Simulation summary

CuAg₂ (I4/mmm) / DFT-r2SCAN / orbital-resolved DOS at E_F for Cu 3d (eV⁻¹ per Cu atom) 0.085 / orbital-resolved DOS at E_F for Ag 4d (eV⁻¹ per Ag atom) 0.042
Pt₂Bi₂Te (P2₁/m) / r2SCAN+rVV10 / orbital-resolved DOS at E_F for Pt 5d (eV⁻¹ per Pt atom) 0.29 / orbital-resolved DOS at E_F for Bi 6s (eV⁻¹ per Bi atom) 0.028 / orbital-resolved DOS at E_F for Bi 6p (eV⁻¹ per Bi atom) 0.43 / orbital-resolved DOS at E_F for Te 5s (eV⁻¹ per Te atom) 0.020 / orbital-resolved DOS at E_F for Te 5p (eV⁻¹ per Te atom) 0.52
Sc₄SeS₄ (C2/m) / DFT-r2SCAN / orbital-resolved DOS at E_F for Sc 3d (eV⁻¹ per Sc atom) 0.85 / orbital-resolved DOS at E_F for Se 4p (eV⁻¹ per Se atom) 0.060 / orbital-resolved DOS at E_F for S 3p (eV⁻¹ per S atom) 0.060
Ta₂PtSe₇ (C2/m) / r2SCAN+rVV10 / orbital-resolved DOS at E_F for Pt 5d (eV⁻¹ per Pt atom) 0.043 / orbital-resolved DOS at E_F for Ta 5d (eV⁻¹ per Ta atom) 0.25 / orbital-resolved DOS at E_F for Se 4p (eV⁻¹ per Se atom) 0.062
Hf₂TiRh₃ (P3̄m1) / DFT-r2SCAN / orbital-resolved DOS at E_F for Hf 5d (eV⁻¹ per Hf atom) 0.70 / orbital-resolved DOS at E_F for Ti 3d (eV⁻¹ per Ti atom) 1.94 / orbital-resolved DOS at E_F for Rh 4d (eV⁻¹ per Rh atom) 0.79
MoPt2Cu (Pmmm) / DFT-r2SCAN / orbital-resolved DOS at E_F for Mo 4d (eV⁻¹ per Mo atom) 1.04 / orbital-resolved DOS at E_F for Pt 5d (eV⁻¹ per Pt atom) 0.38 / orbital-resolved DOS at E_F for Cu 3d (eV⁻¹ per Cu atom) 0.17
Y₄AuTe₃ (Cmmm) / r2SCAN+rVV10 / orbital-resolved DOS at E_F for Y 4d (eV⁻¹ per Y atom) 0.94 / orbital-resolved DOS at E_F for Au 5d (eV⁻¹ per Au atom) 0.068 / orbital-resolved DOS at E_F for Te 5s (eV⁻¹ per Te atom) 0.005 / orbital-resolved DOS at E_F for Te 5p (eV⁻¹ per Te atom) 0.10
Cr₃RhTe₈ (R3̄m) / r2SCAN+rVV10 / orbital-resolved DOS at E_F for Cr 3d (eV⁻¹ per Cr atom) 0.30 / orbital-resolved DOS at E_F for Rh 4d (eV⁻¹ per Rh atom) 0.52 / orbital-resolved DOS at E_F for Te 5s (eV⁻¹ per Te atom) 0.010 / orbital-resolved DOS at E_F for Te 5p (eV⁻¹ per Te atom) 0.46
Pd5AgGe2 (Immm) / DFT-r2SCAN / orbital-resolved DOS at E_F for Pd 4d (eV⁻¹ per Pd atom) 0.25 / orbital-resolved DOS at E_F for Ag 4d (eV⁻¹ per Ag atom) 0.041 / orbital-resolved DOS at E_F for Ge 4s (eV⁻¹ per Ge atom) 0.11 / orbital-resolved DOS at E_F for Ge 4p (eV⁻¹ per Ge atom) 0.33
MnAgZn2 (Fm-3m) / DFT-r2SCAN / orbital-resolved DOS at E_F for Mn 3d (eV⁻¹ per Mn atom) 0.53 / orbital-resolved DOS at E_F for Ag 4d (eV⁻¹ per Ag atom) 0.059 / orbital-resolved DOS at E_F for Zn 3d (eV⁻¹ per Zn atom) 0.006
InMo₆Se₄S₄ (P1) / DFT-r2SCAN / orbital-resolved DOS at E_F for In 5s (eV⁻¹ per In atom) 0.069 / orbital-resolved DOS at E_F for In 5p (eV⁻¹ per In atom) 0.059 / orbital-resolved DOS at E_F for Mo 4d (eV⁻¹ per Mo atom) 0.84 / orbital-resolved DOS at E_F for Se 4p (eV⁻¹ per Se atom) 0.28 / orbital-resolved DOS at E_F for S 3p (eV⁻¹ per S atom) 0.23
Sr₂Cu₆Zn₃ (R3̄c) / DFT-r2SCAN / orbital-resolved DOS at E_F for Sr 4d (eV⁻¹ per Sr atom) 0.64 / orbital-resolved DOS at E_F for Cu 3d (eV⁻¹ per Cu atom) 0.081 / orbital-resolved DOS at E_F for Zn 3d (eV⁻¹ per Zn atom) 0.010
Sr₂Au₃Sn₄Bi (P4̄m2) / DFT-r2SCAN / orbital-resolved DOS at E_F for Sr 4d (eV⁻¹ per Sr atom) 0.27 / orbital-resolved DOS at E_F for Au 5d (eV⁻¹ per Au atom) 0.093 / orbital-resolved DOS at E_F for Sn 5s (eV⁻¹ per Sn atom) 0.052 / orbital-resolved DOS at E_F for Sn 5p (eV⁻¹ per Sn atom) 0.45 / orbital-resolved DOS at E_F for Bi 6s (eV⁻¹ per Bi atom) 0.11 / orbital-resolved DOS at E_F for Bi 6p (eV⁻¹ per Bi atom) 0.24
Y₄AgS₂ (Cmcm) / DFT-r2SCAN / orbital-resolved DOS at E_F for Y 4d (eV⁻¹ per Y atom) 0.66 / orbital-resolved DOS at E_F for Ag 4d (eV⁻¹ per Ag atom) 0.052 / orbital-resolved DOS at E_F for S 3p (eV⁻¹ per S atom) 0.052
VNi₆Pt (P6̄m2) / DFT-r2SCAN / orbital-resolved DOS at E_F for V 3d (eV⁻¹ per V atom) 1.31 / orbital-resolved DOS at E_F for Ni 3d (eV⁻¹ per Ni atom) 0.94 / orbital-resolved DOS at E_F for Pt 5d (eV⁻¹ per Pt atom) 0.91
FePd₆Pt₂ (P4₂/mnm) / DFT-r2SCAN / orbital-resolved DOS at E_F for Fe 3d (eV⁻¹ per Fe atom) 0.26 / orbital-resolved DOS at E_F for Pd 4d (eV⁻¹ per Pd atom) 0.69 / orbital-resolved DOS at E_F for Pt 5d (eV⁻¹ per Pt atom) 0.71
Zr4BN2 (Cmcm) / DFT-r2SCAN / orbital-resolved DOS at E_F for Zr 4d (eV⁻¹ per Zr atom) 0.43 / orbital-resolved DOS at E_F for B 2p (eV⁻¹ per B atom) 0.12 / orbital-resolved DOS at E_F for N 2p (eV⁻¹ per N atom) 0.069
ZrMoC₂ (R3̄m) / DFT-r2SCAN / orbital-resolved DOS at E_F for Zr 4d (eV⁻¹ per Zr atom) 0.19 / orbital-resolved DOS at E_F for Mo 4d (eV⁻¹ per Mo atom) 0.63 / orbital-resolved DOS at E_F for C 2p (eV⁻¹ per C atom) 0.19
Sr2Ag6Al3 (R-3c) / DFT-r2SCAN / orbital-resolved DOS at E_F for Sr 4d (eV⁻¹ per Sr atom) 0.46 / orbital-resolved DOS at E_F for Ag 4d (eV⁻¹ per Ag atom) 0.035 / orbital-resolved DOS at E_F for Al 3p (eV⁻¹ per Al atom) 0.46
MgIn (I41/amd) / DFT-r2SCAN / orbital-resolved DOS at E_F for In 5s (eV⁻¹ per In atom) 0.095 / orbital-resolved DOS at E_F for In 5p (eV⁻¹ per In atom) 0.46
La₆RuSe₅ (C2/m) / r2SCAN+rVV10 / orbital-resolved DOS at E_F for La 5d (eV⁻¹ per La atom) 1.11 / orbital-resolved DOS at E_F for La 4f (eV⁻¹ per La atom) 0.13 / orbital-resolved DOS at E_F for Ru 4d (eV⁻¹ per Ru atom) 0.47 / orbital-resolved DOS at E_F for Se 4p (eV⁻¹ per Se atom) 0.073
Tc₂Br₈F (P1̄) / r2SCAN+rVV10 / orbital-resolved DOS at E_F for Tc 4d (eV⁻¹ per Tc atom) 0.64 / orbital-resolved DOS at E_F for Br 4p (eV⁻¹ per Br atom) 0.44 / orbital-resolved DOS at E_F for F 2p (eV⁻¹ per F atom) 0.009
TiRh4Zn2Si (P4/mmm) / DFT-r2SCAN / orbital-resolved DOS at E_F for Ti 3d (eV⁻¹ per Ti atom) 0.41 / orbital-resolved DOS at E_F for Rh 4d (eV⁻¹ per Rh atom) 0.24 / orbital-resolved DOS at E_F for Zn 3d (eV⁻¹ per Zn atom) 0.005 / orbital-resolved DOS at E_F for Si 3p (eV⁻¹ per Si atom) 0.15
V6NiPd (Pm-3) / DFT-r2SCAN / orbital-resolved DOS at E_F for V 3d (eV⁻¹ per V atom) 1.00 / orbital-resolved DOS at E_F for Ni 3d (eV⁻¹ per Ni atom) 0.63 / orbital-resolved DOS at E_F for Pd 4d (eV⁻¹ per Pd atom) 0.26